We ran r²SCAN on diffusion of the pair of substitutional Cu and a vacancy on Ni sites along the coincidence interface of NiAl(110) with Si-terminated 3C-SiC(111) (10:14 heterointerface supercell, azimuthal angle 10.9°, misfit strain of 1.4% and -0.6% accommodated in SiC) (remark: this method missed its lab check; an idealized interface) and found that its migration energy barrier in the [001] direction is 3.18 eV.
When Zn incorporated on the Ti sublattice (ZnTi) in antiferrodistortive strontium titanium trioxide (net spin moment: 0 μB for charge 0, 1 μB for charge -1) is calculated with DD-r²SCAN (remark: one charge is never the lowest (negative U); one vibration describes it poorly; depends on the cell's size; may include a distortion of the host itself; such barriers missed their lab check, and real ones can be far lower), the classical hole capture barrier at charge -1 from the configuration coordinate diagram is 0.41 eV.
We ran r²SCAN on Pd at the Σ13 (510)[001] symmetric tilt grain boundary in fcc Cu (substituting for Cu 1.9 Å from the boundary plane, one solute atom per 0.98 nm²) (remark: this method missed its lab check) and found that its energy change on moving the solute from a substitutional site in bulk Cu to the segregation site is -0.08 eV.
We ran DD-r²SCAN on Mg incorporated on the Al sublattice (MgAl) in α-aluminum(III) oxide (net spin moment: 1 μB for charge 0, 0 μB for charge -1) (remark: from an extrapolated curve; such barriers missed their lab check, and real ones can be far lower) and found that its classical hole capture barrier at charge -1 from the configuration coordinate diagram is 0.01 eV and its hole capture barrier from Marcus theory (initial charge state -1) is 0.00 eV.
When dissolved Mn in RhSi (Pnma) (rich limits set by the pure elements or spontaneous vacancies, ignoring other compounds) is calculated with optB86b-vdW on r²SCAN geometries (remark: not checked against measurements), the activation energy for interstitial diffusion at equilibrium under Rh-rich conditions, referenced to the most stable site is 2.77 eV and the activation energy for interstitial diffusion at equilibrium under Si-rich conditions, referenced to the most stable site is 3.98 eV.
When the complex formed by Sr incorporated on the Hf sublattice and Sc incorporated on the Hf sublattice (SrHf–ScHf) in hafnium zirconate (Pc) (polar orthorhombic phase, alternating Hf/Zr (001) layers, charge state 0, S = 1/2, approximately C1 symmetry) is calculated with HSE06 (remark: a lower, rearranged state exists), the summed spin population Σρ(Hf) is -0.02 electrons, the summed spin population Σρ(O) is 1.00 electrons, the summed spin population Σρ(Sc) is 0.00 electrons, the summed spin population Σρ(Sr) is 0.02 electrons and the summed spin population Σρ(Zr) is -0.01 electrons.
When an adsorbed platinum cluster of 5 atoms on clean TiC(100) (without surface reaction) is calculated with RPBE (remark: the same calculation in r2SCAN+rVV10 missed its lab check; a larger cell may hold a lower, longer shape), the E(heaped or upright) − E(flat-lying) is -0.65 eV.
When an O atom (neighbours Zn at 1.98 Å (which has 4 O), In at 2.11 Å (5 O), In at 2.22 Å (6 O), In at 2.26 Å (4 O); 2.67 Å from the defect) at an O vacancy holding one H (charge +1; as H on metal; the missing O was bonded to 4 In; nearest metals In at 2.0 Å, In at 2.4 Å, In at 2.4 Å, In at 2.9 Å and In at 3.4 Å) in amorphous In-Zn oxide (In:Zn = 5:1) is calculated with LAK on r²SCAN geometries (remark: such values missed their lab check; a learned potential made the glass), the oxygen-17 quadrupolar coupling C_Q is -2.39 MHz and the electric-field-gradient (EFG) asymmetry η is 0.30.
When the reaction Ru(CH$_3$NC(CH$_3$)NCH$_2$)* → Ru* + CH$_3$NC(CH$_3$)NCH$_2$* on Al/Ru-terminated RuAl(110) is calculated with harmonic transition-state theory on optB88-vdW//rev-vdW-DF2 (remark: the same calculation in rev-vdW-DF2 missed its lab check on barriers; the saddle has no imaginary mode on a rigid slab), the log10 of the forward rate constant in s⁻¹ at 200 °C is 3.5, the log10 of the forward rate constant in s⁻¹ at 300 °C is 5.0, the log10 of the forward rate constant in s⁻¹ at 400 °C is 6.0 and the log10 of the reverse rate constant in s⁻¹ at 300 °C, per site at unit coverages is 5.5.
When the reaction SbH* → Sb* + H* (decomposition of an adsorbed fragment; the group's H moves to a surface Ge atom that is two bonds from its site) bridging the two atoms of one dimer (Ge and Ge) on Ge/Si(001)-2×1 with its top layer made of Ge and nothing else adsorbed (simulation box cross-sectional area: 2.36 nm2) is calculated with HSE06-D3(BJ)//r²SCAN+rVV10 (remark: its k-points omit Γ, so the gap may be too wide; the path was followed in a higher electronic state), the calculated thin-slab band gap including surface states with the products adsorbed is 0.98 eV.
We ran RPBE//rev-vdW-DF2 on the reaction Ni(tmeda)Cl2(g) + 5 SiH2Cl2(g) → NiSi(s) + tmeda(g) + 4 SiHCl3(g) + 3 H2(g) (tmeda: tetramethylethylenediamine) (remark: this method missed its lab check, putting depositions too far uphill) and found that its ΔE$_{rxn}$ (electronic) is -2.06 eV, its thermodynamic driving force as ΔG of reaction at 200 °C, each gas at 1 bar is -3.29 eV, its thermodynamic driving force as ΔG of reaction at 300 °C, each gas at 1 bar is -3.50 eV and its thermodynamic driving force as ΔG of reaction at 400 °C, each gas at 1 bar is -3.72 eV.
When the etch step CF3I(g) → CF3 (on 1 Ge) + I (on 1 Ge) (CF3I breaking its C-I bond) on bare Ge(111), with adatoms and rest atoms (2×2) (simulation box with 1.66 nm² in-plane area) is calculated with r²SCAN+rVV10 (remark: its k-points omit Γ, so the gap may be too wide), the E$_{HOMO}$ − E$_{vac}$ of the slab before reaction is -4.79 eV and the E$_{LUMO}$ − E$_{vac}$ of the slab before reaction is -4.20 eV.
When the etch step (*O)3Si(OH) + H2O(g) → (*O)2Si(OH)2 + *OH (H2O breaking the Si-O back bond, with a neighbouring group of the surface as the proton's relay) on α-SiO$_2$ (quartz) (10$\bar{1}$0) with 7.6 vicinal Si–OH per nm² (simulation box with 1.31 nm² in-plane area) is calculated with HSE06-D3(BJ)//r²SCAN+rVV10 with a CCSD(T) cluster correction (remark: r2SCAN+rVV10 missed its lab check on barriers), the intrinsic activation barrier (referenced to the adsorbed reactants) is 2.80 eV, the E$_{TS}$ (relative to separated reactants) is 2.19 eV and the backward activation energy E$_a$,b is 0.70 eV.
We ran LAK on r²SCAN geometries on a Ga atom (bonded to 4 O at 1.82 to 1.88 Å) in a-In-Ga-O (cation ratio In:Ga = 1:2) (pristine, quenched model 7) (remark: such values missed their lab check; a learned potential made the glass) and found that its ⁷¹Ga quadrupole coupling C_Q (eQV_zz/h) is -19.5 MHz.
When the gas-phase oxidative addition CuCp + CH3OH → CuH(CH3O)Cp is calculated with ωB97X-D3(BJ), the Hirshfeld atomic charge on copper in reactant 1 is 0.42 e, the separation between the O and H atoms of the second reactant's reacting bond is 0.96 angstrom, the O–H Mayer bond order in the second reactant (reacting bond) is 0.98 and the Hirshfeld partial charge on the O atom of the second reactant is -0.26 e.
We ran HISS on a single germanium vacancy near the boundary between SiO$_2$ and (001) Si$_{0.5}$Ge$_{0.5}$ pseudomorphically strained to silicon (9.1 Å into Si$_{0.5}$Ge$_{0.5}$ from interface 2, local environment 2 Ge + 2 Si) (remark: one site in one model; a nearby site is lower; a lower state of another sort isn't counted; not converged with the cell's size; the same calculation in HSE06 missed its lab check) and found that its effective correlation energy U (negative for negative-U behavior), charge state -1 is 0.46 eV, its effective correlation energy U (negative for negative-U behavior), charge state -2 is 0.43 eV and its effective correlation energy U (negative for negative-U behavior), charge state -3 is 0.40 eV.
When the complex formed by O incorporated on the N sublattice and Li incorporated on the Ga sublattice (ON–LiGa) in wurtzite gallium mononitride (charge 0, spin 1/2, about Cs symmetry, nucleus: O with 3 Ga at 1.95 to 1.97 Å and 1 Li at 2.01 Å, part of the defect, 3.49 Å from the atom with the most spin) is calculated with r²SCAN on HSE06 geometries, the ¹⁷O C$_Q$ is 4.16 MHz and the atomic spin population (Voronoi partitioning) is 0.003 electrons.
When GaAlAs2 (P-4m2) with Si on 3.12% of the As sites (6.8×10²⁰ cm⁻³) (ordered alloy, periodic array of neutral dopants, at the undoped r2SCAN lattice, no spin-orbit coupling) is calculated with r²SCAN (remark: not checked against measurements), the valence band maximum relative to the Fermi level is 0.173 eV and the depth of E$_F$ below the CB edge is 1.559 eV.
We ran r²SCAN on interstitial Ga (Ga$_{\mathrm{i}}$) in zinc-blende aluminium arsenide (in the lowest-energy configuration along its migration path) (remark: not checked against measurements) and found that its one third of the trace of the isotropic elastic dipole tensor, Tr(P)/3, in the +1 charge state with the Fermi energy at the valence-band edge (positive if the defect expands the lattice) is 7.3 eV.
We ran HSE06 on r²SCAN+rVV10 geometries on 2H-MoS2 (P63/mmc) with Te on 6.25% of the S sites (2.3×10²¹ cm⁻³) (bulk layered crystal, periodic array of neutral dopants, at the undoped r2SCAN+rVV10 lattice, no spin-orbit coupling) (remark: not checked against measurements) and found that its conduction band velocity normalized to the undoped band's at the level one electron per dopant would reach (corrected for the dopant array's band folding) is 1.11, its spectral weight of the unfolded conduction band at the level corresponding to one electron per dopant is 89 %, its Te character of the conduction band at the Fermi level corresponding to one electron per dopant is 4.0 % and its host CB weight on the substitution site before doping (at E$_F$ for one electron per dopant) is 1.8 %.
We ran RPBE//r²SCAN+rVV10 on the etch step (*N)2SiF2 + CF4(g) → (*N)SiF3 + *N(CF3) (CF4 breaking the Si-N back bond; once the site has reacted with 1 HF; the site also has a dative bond to *NH2) on β-Si3N4(0001) with 6.0 F and 6.0 NH per nm² (1.50 nm² cell) (remark: r2SCAN+rVV10 missed its lab check on barriers) and found that its intrinsic activation barrier (referenced to the adsorbed reactants) is 3.63 eV, its E$_{TS}$ (relative to separated reactants) is 3.81 eV, its backward activation energy E$_a$,b is 2.23 eV and its effective barrier (largest energy rise from an earlier to a later state along the pathway) is 3.81 eV.
We ran LAK ΔSCF on r²SCAN geometries on an O atom (neighbours Zn at 1.88 Å (which has 3 O), Zn at 1.98 Å (4 O), Zn at 2.07 Å (4 O), In at 2.17 Å (6 O); 3.48 Å from the defect) at an O vacancy with one H 4.3 Å away (charge -1; as H on metal; the missing O was bonded to 2 In and 2 Zn; the metals nearest to the vacant site are In at 1.7 Å, Zn at 1.9 Å, Zn at 2.0 Å, Zn at 2.6 Å and Zn at 3.3 Å) in amorphous oxide with a metal composition of In:Ga:Zn = 1:1:2 (remark: not checked against measurements; a learned potential made the glass; it may ionize in a larger cell; metals trap two of the electrons, and in HSE06 such forms are almost never as stable as charge +1; includes a lasting rearrangement of the glass; without the cell's charged background, about 0.2 eV higher per unit of positive charge) and found that its XPS chemical shift ΔE$_b$ of the O 1s level relative to its mean in the defect-free film is 0.16 eV.
We ran PBEsol ΔSCF on r²SCAN geometries on the complex formed by P on the In site and C incorporated on the P sublattice (PIn–CP) in zinc-blende indium monophosphide (F$\bar{4}$3m) (charge -1, atom: P with 1 C at 1.73 Å, part of the defect) (remark: such values missed their lab check, which had only other elements; one k-point can split like atoms by about 0.3 eV) and found that its change in phosphorus 2p binding energy from its perfect-crystal value is 1.00 eV.
When the complex formed by S incorporated on the O sublattice and Fe incorporated on the Ga sublattice (SO–FeGa) in β-gallium sesquioxide (charge +2, spin 5/2, on the O site with 3 Ga at a mean 1.91 Å and the Ga site with 6 O at a mean 2.00 Å, about C1 symmetry, nucleus: O with 2 Ga at 1.84 to 1.96 Å and 1 Fe at 1.94 Å, 1.94 Å from the atom with the most spin) is calculated with r²SCAN on HSE06 geometries, the ¹⁷O C$_Q$ is 4.27 MHz and the atomic spin population (Voronoi partitioning) is 0.164 electrons.
We ran HSE06 on a Ga atom (bonded to 4 N at 1.85 to 1.98 Å; 3.1 Å from the defect's centre; 4.2 Å into the GaN from the interface at the N face (000-1) of GaN) at a Ga vacancy (charge -2; spin moment 1 μB; 4.2 Å into the GaN from the interface at the N face (000-1) of GaN) in a stack of Al$_2$O$_3$/GaN(0001) (remark: one small model of the interface; the glass has partly ordered) and found that its IAO partial charge on Ga in the ground state is 0.85 e.
When the aqueous cleavage of the Si-N bond of Si(NH2)3-NH2 (a cluster model of silicon nitride) by HF (6 further explicit waters, etchant at 1 mol/L, associative path) is calculated with ωB97M-V/SMD//B3LYP-D4 (remark: this method missed its lab check; ωB97M-V's Si-N barriers are far below those from measured etch rates), the gas-phase electronic energy term in the Gibbs free energy barrier ΔG‡ at 25 °C is 60.7 kJ/mol, the solvation part of ΔG$_{act}$ (continuum model, T = 25 °C) is -40.6 kJ/mol, the ΔZPE term of the free-energy barrier ΔG‡ at 25 °C is 2.3 kJ/mol, the thermal enthalpy contribution to the Gibbs free energy of activation at 25 °C is -2.9 kJ/mol and the −TΔ‡S (25 °C) is 5.5 kJ/mol.
We ran r²SCAN on r²SCAN+rVV10 geometries on a surface Ir atom (bonded to 9 Ir, and to N of the adsorbate; 1.2 Å below the adsorbate-free surface's top heavy atom) beside intact adsorbed MeNH2 on Ir(111) slab with a p(2×2) array of O adatoms in threefold fcc positions (¼ monolayer) (coverage = 0.98/nm2) and found that its Q$_{Bader}$ of Ir (ground state) is 0.12 e and its QTAIM charge of Ir in the presence of the core hole, including the hole's charge is -0.04 e.
We ran r²SCAN on r²SCAN+rVV10 geometries on a (100)-cut slab of B1-MgO (Fm-3m) with 7 cationic layers and vacuum on both sides (unpassivated slab, 3×3 in-plane supercell, 1 Ba in place of Mg per 79 Å², dopants in the second cation plane) (remark: the same calculation in r2SCAN+rVV10 missed its lab check) and found that its E$_{seg}$ of Ba referenced to the middle of the film, negative = favorable is -0.483 eV per Ba.
We ran PBE0-D3(BJ)//ωB97X-D3(BJ) on the gas-phase protolysis WOCl4 + HN(CH3)2 → WO(N(CH3)2)Cl3 + HCl (remark: the same calculation in ωB97M-V missed its lab check on transition metals' reaction enthalpies) and found that its ΔH$_r$(T = 298 K) is -25.2 kJ/mol.
We ran r²SCAN on the O atom (of those within 4 Å) whose 1s level changes most at interstitial H (charge -1) in a-Ga-Zn-O (cation ratio Ga:Zn = 1:2) (remark: such values missed their lab check; a learned potential made the glass; some sites include a lasting rearrangement of the glass; most sites probably have a lower form) and found that its average absolute ¹⁷O quadrupole coupling constant C_Q for the 6 sites where O is bonded to 1 Ga and 3 Zn is 2.93 MHz and its mean magnitude of the nuclear quadrupole coupling constant C_Q of ¹⁷O over the 5 sites bonded to 4 Zn is 2.73 MHz.
When the aqueous cleavage of the Si-O bond of Si(CH3)2(OH)-OH (a cluster model of a low-k organosilicate) by OH⁻ (3 extra explicit H2O, [etchant] = 1 M, associative pathway) is calculated with ωB97M-V/C-PCM//B3LYP-D4 (remark: this method missed its lab check; the change with temperature is unreliable), the lg(k/s⁻¹) per bond from Eyring theory at 80 °C and c(etchant) = 1 mol/L is 2.2.
We ran r²SCAN with a full core hole on an O atom (neighbours Ga at 1.83 Å (which has 4 O), Ga at 1.92 Å (5 O), In at 2.40 Å (6 O)) in amorphous oxide with a metal composition of In:Ga:Zn = 2:3:1 (pristine, quenched model 4, 1 eV broadening, energies calibrated against the measured ZnO peak) (remark: such values missed their lab check; a learned potential made the glass) and found that its O K-edge absorption onset at a cross section of 0.25 Mb is 532.08 eV, its O K-edge XAS centroid (528–548 eV) is 538.58 eV, its oxygen K-edge absorption peak energy (1st of 4 peaks) is 534.1 eV, its energy of the 2nd of 4 maxima in the oxygen K-edge X-ray absorption spectrum is 536.6 eV, its photon energy at the 3rd of 4 O K-edge absorption maxima is 539.6 eV and its energy position of peak 4 of 4 in the O K-edge X-ray absorption near-edge structure is 545.9 eV.